First-principles data

We ran PET-OMat-S (machine-learned potential) on cubic MnRhNiAl in F4̄3m and found that its bulk modulus is 174 GPa. We ran N12 on the orthorhombic CsRbPb₂Bi₂ (010) surface in Imm2 (14.0 Å thick film) (remark: doubtful: it includes the strain energy of another functional's geometry) and found that its surface formation energy is 0.12 J m⁻². We ran DFT-HSE06 on tetragonal Ni₁₅PdPt₁₆ in I4/mmm (remark: doubtful: the run may have ended in a false, metastable or unconverged electronic or spin state) and found that its density of states within about 0.4 eV of the Fermi energy is 0.353 states/eV per atom, its spin polarisation in the vicinity of the Fermi level is -33.46 % and its maximum atom-resolved spin moment is 1.386 μB. When monoclinic Ca₂Bi₂SbPO₈ in Cm is calculated with DFT-r2SCAN (remark: doubtful), the harmonic mean of the directional hole effective masses is 2.900 m0. When cubic TaRhNi₄ in F4̄3m is calculated with rMS-RPBEl, the formation energy from the elements is -0.30 eV per atom. When the monoclinic HfTa₆Mo₂ (100) surface in C2/m (9.8 Å thick film) is calculated with DFT-r2SCAN, the work function Φ is 3.93 eV. When the orthorhombic Mg₂Cu (010) surface in Fddd (8.9 Å thick film) is calculated with BEEF-vdW, the work function Φ is 3.88 eV. We ran DFT-PBEsol on hexagonal TaW₂ in P6₃/mmc and found that its density of states within about 0.4 eV of the Fermi energy is 0.819 states/eV per atom.